DFT results

Q: What does r²SCAN give for KGaH2 (space group Cmcm)?
A: The conduction-band effective mass is 0.14 m_e.